compound; symmetry; system; theory; ionization energy [eV]
(100) AgCd2AlSe4 surface; I-42m; film thickness 15.0 Å; SCAN+rVV10; 6.16